Computed values

SiF<sub>2</sub> on NH-terminated TiN(111), with 1 ML NH in the next-layer N sites, coverage 1.08 per nm², intact
functional: r²SCAN+rVV10
remark: an idealized termination
shortest Si_ads–N_surf bond distance: 1.71 Å
shortest donor-H-to-acceptor distance in N-H···F hydrogen bonds from the surface: 2.04 Å
largest change in d(Si–F) from the free to the adsorbed molecule: 0.004 Å

SiF4 adsorbed on β-Si3N4(0001) with 6.0 NH2 and 6.0 NH per nm², coverage 0.67 per nm², intact
functional: r²SCAN+rVV10
shortest Si_ads–N_surf bond distance: 1.87 Å
shortest donor-H-to-acceptor distance in N-H···F hydrogen bonds from the surface: 2.13 Å
largest change in d(Si–F) from the free to the adsorbed molecule: 0.104 Å